Simulation summary

the lead yttrium chloride PbYCl$_5$ (P2$_1$/c) was studied in r2SCAN+rVV10, where its crystallographic density D$_x$ equals 4.49 g/cc, its energy relative to the most stable decomposition products equals 2 meV per atom and its cohesive energy (E$_{coh}$) equals 4.17 eV per atom. the barium palladium silicide BaPd$_3$Si$_2$ (Imma) was studied in r2SCAN, where its crystallographic density D$_x$ equals 7.71 g/cc, its cohesive energy (E$_{coh}$) equals 4.67 eV per atom and its DOS at the Fermi level equals 0.50 per eV per atom. Within r2SCAN, ramsdellite MnO2 (Pnma) is found to have a crystallographic density D$_x$ of 4.88 g/cc, an energy relative to the most stable decomposition products of 9 meV per atom and a cohesive energy (E$_{coh}$) of 4.97 eV per atom. Measurements on it find a density of 4.83 g/cm³ (ramsdellite, measured specific gravity). Measurements on MnO2 (phase not stated) find a cohesive energy of 1299.1 kJ/mol (enthalpy of atomisation at 298 K). Within r2SCAN, W$_4$Co$_2$Ni$_3$Be$_3$ intermetallic (Amm2) is found to have a crystallographic density D$_x$ of 12.84 g/cc, an energy relative to the most stable decomposition products of 115 meV per atom, a cohesive energy (E$_{coh}$) of 5.67 eV per atom and a DOS at the Fermi level of 0.65 per eV per atom.